{"formula": "the reaction Al(CH3)F2* → AlF2* + CH3* on Mo(111)", "xc": "harmonic transition-state theory on rev-vdW-DF2", "remark": "this method missed its lab check on barriers", "log10 of the forward rate constant in s⁻¹ (200 °C)": 6.9, "log10 of the forward rate constant in s⁻¹ (300 °C)": 7.9, "log10 of the forward rate constant in s⁻¹ (400 °C)": 8.7, "log10 of the backward rate constant in s⁻¹ (300 °C, per site at unit coverages)": 9.2, "log10 of the reaction probability per collision from the gas (300 °C)": 0.0}
{"formula": "the reaction CNH2* → NH2* + C* on Ru(10-11)", "xc": "harmonic transition-state theory on RPBE//rev-vdW-DF2", "log10 of the forward rate constant in s⁻¹ (200 °C)": 2.3, "log10 of the forward rate constant in s⁻¹ (300 °C)": 4.3, "log10 of the forward rate constant in s⁻¹ (400 °C)": 5.7, "log10 of the backward rate constant in s⁻¹ (300 °C, per site at unit coverages)": -1.7}
{"formula": "elementary step TiF4* + AlCl2* → AlCl2F* + TiF3* on the Al-terminated (110) surface of γ-TiAl", "xc": "harmonic transition-state theory on RPBE//rev-vdW-DF2", "log10 of the forward rate constant in s⁻¹ (200 °C, per site at unit coverages)": 6.5, "log10 of the forward rate constant in s⁻¹ (300 °C, per site at unit coverages)": 7.6, "log10 of the forward rate constant in s⁻¹ (400 °C, per site at unit coverages)": 8.4}
{"formula": "the reaction AlH3(N(CH3)3)* → AlH2(N(CH3)3)* + H* on Al/Ni-terminated NiAl(110) precovered with 22.4 Ni per nm²", "case": "0.94 nm² cell", "xc": "harmonic transition-state theory on optB88-vdW//rev-vdW-DF2", "remark": "the same calculation in rev-vdW-DF2 missed its lab check on clean surfaces' barriers; a bond is so stretched that an adsorbate may be little more than its pieces; an adsorbed state may be short-lived; it may split as it lands; may be too fast, as any rise to the separated fragments isn't counted", "log10 of the forward rate constant in s⁻¹ (200 °C)": 13.0, "log10 of the forward rate constant in s⁻¹ (300 °C)": 13.1, "log10 of the forward rate constant in s⁻¹ (400 °C)": 13.1}
{"formula": "the reaction C2H2* → CHC* + H* on Ir(111)", "xc": "harmonic transition-state theory on r2SCAN+rVV10//rev-vdW-DF2", "remark": "the same calculation in rev-vdW-DF2 missed its lab check on barriers", "log10 of the forward rate constant in s⁻¹ (200 °C)": 1.5, "log10 of the forward rate constant in s⁻¹ (300 °C)": 3.6, "log10 of the forward rate constant in s⁻¹ (400 °C)": 5.2, "log10 of the backward rate constant in s⁻¹ (300 °C, per site at unit coverages)": 6.0, "log10 of the reaction probability per collision from the gas (300 °C)": 0.0}
{"formula": "BH2(ads) → BH(ads) + H(ads) on the Rh(211) surface", "xc": "harmonic transition-state theory on rev-vdW-DF2", "remark": "this method missed its lab check on barriers", "log10 of the forward rate constant in s⁻¹ (200 °C)": 12.7, "log10 of the forward rate constant in s⁻¹ (300 °C)": 12.8, "log10 of the forward rate constant in s⁻¹ (400 °C)": 12.8, "log10 of the backward rate constant in s⁻¹ (300 °C, per site at unit coverages)": 9.1}
{"formula": "I transfer from adsorbed SiCl2I2 to the Si/Ti-terminated C54-TiSi2(131) surface (unit cell with a < b < c) to give SiCl2I* and I*", "xc": "harmonic transition-state theory on RPBE//rev-vdW-DF2", "remark": "an adsorbate has partly split; it probably has a faster way to split", "log10 of the forward rate constant in s⁻¹ (200 °C)": 12.1, "log10 of the forward rate constant in s⁻¹ (300 °C)": 12.2, "log10 of the forward rate constant in s⁻¹ (400 °C)": 12.2}
{"formula": "reaction of adsorbed NH3 with adsorbed O to give adsorbed NH2 and OH on the Si-terminated hexagonal MoSi2(10-11) surface", "xc": "harmonic transition-state theory on rev-vdW-DF2", "remark": "this method missed its lab check on barriers; a lower minimum lies just before the saddle", "log10 of the forward rate constant in s⁻¹ (200 °C, per site at unit coverages)": 13.0, "log10 of the forward rate constant in s⁻¹ (300 °C, per site at unit coverages)": 13.1, "log10 of the forward rate constant in s⁻¹ (400 °C, per site at unit coverages)": 13.1}